With HSE06+D3, we obtain for TaSe2H (Cm, No. 8) a K0 of 47 GPa. With PET-OMat-S (machine-learned potential), we obtain for PbCdSe2 (P6_3mc, No. 186) a K0 of 30 GPa. Calculations on Sr2Pd6Ga (C2/m) with r2SCAN meta-GGA yield a K0 of 98 GPa. With Stillinger-Weber (force field), we obtain for CdHgSe2 (Cm, No. 8) a K0 of 53 GPa. Calculations on Cs2Cd2SnTe4 (C2/m, No. 12) with DFT (PBEsol) yield a K0 of 21 GPa. With MACE-MPA-0 (machine-learned potential), we obtain for CaZnIn4 (Cmcm, No. 63) a K0 of 36 GPa. Calculations on Sr2ZnAsSb (Cmc2_1, No. 36) with PET-OMat-S+D3(BJ) (machine-learned potential) yield a K0 of 37 GPa. With PET-OMat-S (machine-learned potential), we obtain for Ta4CoIr5Al6 (I-42m) a K0 of 191 GPa. With MACE-MPA-0 (machine-learned potential), we obtain for Na2TaBiO6 (R3, No. 146) a K0 of 114 GPa. With DFT (PBEsol), we obtain for CaLa4Ag5 (P4/mmm, No. 123) a K0 of 53 GPa. With DFT (PBEsol), we obtain for Y2ScZn (P4mm, No. 99) a K0 of 53 GPa. With MACE-MPA-0 (machine-learned potential), we obtain for ScSnO2 (R-3m) a K0 of 106 GPa. Calculations on Li4SnPbS4Se2 (Cm, No. 8) with PET-OMAD-S (machine-learned potential) yield a K0 of 30 GPa. With MACE-MPA-0 (machine-learned potential), we obtain for Ti4SiBi2 (I4/mcm, No. 140) a K0 of 96 GPa. Calculations on InGaSe2 (Imm2) with SevenNet-l3i5+D3(BJ) (machine-learned potential) yield a K0 of 28 GPa. Calculations on Al7InB2N4As6 (Pm) with SevenNet-0 (machine-learned potential) (remark: doubtful: it relaxed to a cell whose proportions differ from the given one's by over 8%) yield a K0 of 44 GPa. Calculations on BaHfV2O8 (P-3m1, No. 164) with r2SCAN meta-GGA yield a K0 of 72 GPa. Calculations on Rh2NiZn3 (P-3m1) with MACE-MPA-0 (machine-learned potential) yield a K0 of 158 GPa. Calculations on Cd3Zn2Se5 (Cm, No. 8) with PET-MAD-S 1.6 (machine-learned potential) yield a K0 of 52 GPa. Calculations on GaPbIO6 (P312, No. 149) with MACE-MPA-0 (machine-learned potential) yield a K0 of 82 GPa. Calculations on Nb2Ru2CN (Imma, No. 74) with r2SCAN meta-GGA yield a K0 of 296 GPa. Calculations on Y6RuSb2 (P-62m, No. 189) with DFT (PBEsol) yield a K0 of 68 GPa. With DFT (PBEsol), we obtain for RuNi8 (I4/mmm, No. 139) a K0 of 235 GPa. Calculations on CsK2Cl3 (Immm, No. 71) with DFT (PBEsol) yield a K0 of 16 GPa. With DFT (PBEsol), we obtain for BaSr2FeO5 (Immm, No. 71) (remark: doubtful) a K0 of 112 GPa. With DFT-LDA, we obtain for InGaAs2 (P4/mmm, No. 123) a K0 of 77 GPa. Calculations on CaCu2As2 (P-3m1, No. 164) with PET-OMAD-S (machine-learned potential) (remark: doubtful: the cell is unstable against strain in DFT) yield a K0 of 72 GPa. Calculations on InBN2 (I-42d, No. 122) with DFT (PBEsol) yield a K0 of 231 GPa. Calculations on Au7Ag3 (C2/m, No. 12) with PET-OMat-S (machine-learned potential) yield a K0 of 120 GPa. Calculations on Sc4Hf4BiAs3 (I4mm) with PET-OMAD-S (machine-learned potential) yield a K0 of 97 GPa. Calculations on Nb2PtAl3 (P6_3/mmc, No. 194) with DFT (PBEsol) yield a K0 of 179 GPa. With DFT (PBEsol), we obtain for AuAg2Sn (I-4m2, No. 119) a K0 of 108 GPa.